compound  system  theory  remark  result
S at the asymmetric Σ75 52.2° GB with planes (3 $\bar{4}$ 0)/(2 $\bar{1}$1 10) in face-centred cubic Cu  lowest arrangement found, 8.34 solute atoms per nm²  r2SCAN + Landauer transport  this method missed its lab check on pure metals' clean boundaries; the solute changed the boundary's structure; a lower structure may exist  increase in resistance-area product over the clean boundary 1.341 fΩ m²; areal resistance 1.54 fΩ m²; mean reflection coefficient for electrons 64.2 %; Landauer conductance per unit cross-sectional area 0.4178 ×10¹⁵ S/m²
interstitial N at the asymmetric 70° grain boundary (10 -6 -4 1)/(8 -6 -2 -9) in hcp Ru  site ranked 92 of 130 from the most stable by a learned potential, 0.99 solute atoms per nm²  r2SCAN + Landauer transport  this method missed its lab check on pure metals' clean boundaries  increase in resistance-area product over the clean boundary 0.088 fΩ m²; areal resistance 0.848 fΩ m²; average electron reflection coefficient, incident from the (10 $\bar{6}$ $\bar{4}$ 1) grain 54.5 %; average electron reflection coefficient, incident from the (8 $\bar{6}$ $\bar{2}$ $\bar{9}$) grain 60.0 %; Landauer conductance per unit cross-sectional area 0.6749 ×10¹⁵ S/m²
P substituting for Al at the Σ5 (310)[001] symmetric tilt grain boundary in CsCl-type NiAl  3.86 solute atoms per nm²  LAK + Landauer transport  the same calculation in r2SCAN missed its lab check on pure metals' clean boundaries; the solute changed the boundary's structure; may not be converged  increase in resistance-area product over the clean boundary 0.449 fΩ m²; areal resistance 1.04 fΩ m²; mean reflection coefficient for electrons 51.0 %; Landauer conductance per unit cross-sectional area 0.4887 ×10¹⁵ S/m²
C at the Σ7 (321)[-111] symmetric tilt grain boundary in bcc Mo  interstitial, 5.38 solute atoms per nm²  PBEsol + Landauer transport  the same calculation in r2SCAN missed its lab check on pure metals' clean boundaries; the solute changed the boundary's structure; may not be converged  increase in resistance-area product over the clean boundary 0.129 fΩ m²; areal resistance 0.867 fΩ m²; mean reflection coefficient for electrons 51.6 %; Landauer conductance per unit cross-sectional area 0.5954 ×10¹⁵ S/m²
Si-doped Σ3 (112)[1$\bar{1}$0] symmetric tilt grain boundary of fcc Rh  substituting for Rh, 1.41 solute atoms per nm²  PBEsol + Landauer transport  the same calculation in r2SCAN missed its lab check on pure metals' clean boundaries; may not be converged  increase in resistance-area product over the clean boundary 0.058 fΩ m²; areal resistance 0.443 fΩ m²; mean reflection coefficient for electrons 50.4 %; Landauer conductance per unit cross-sectional area 1.138 ×10¹⁵ S/m²
Mn on the Si site at the Σ11 (113)[1$\bar{1}$0] symmetric tilt grain boundary of fluorite-structured CoSi$_{2}$  2.13 solute atoms per nm²  LDA + Landauer transport  the same calculation in r2SCAN missed its lab check on pure metals' clean boundaries; what a magnetic solute adds depends strongly on the functional; may not be converged  increase in resistance-area product over the clean boundary -0.37 fΩ m²; areal resistance 1.48 fΩ m²; mean reflection coefficient for electrons 54.6 %; Landauer conductance per unit cross-sectional area 0.3687 ×10¹⁵ S/m²
Al-site W in the Σ5 (310)/[001] symmetric tilt GB of RuAl with the CsCl structure  1.18 solute atoms per nm²  LAK + Landauer transport  the same calculation in r2SCAN missed its lab check on pure metals' clean boundaries; the solute hardly binds there; the solute's site lies off the boundary plane; may not be converged  increase in resistance-area product over the clean boundary 0.030 fΩ m²; areal resistance 2.60 fΩ m²; mean reflection coefficient for electrons 77.2 %; Landauer conductance per unit cross-sectional area 0.2970 ×10¹⁵ S/m²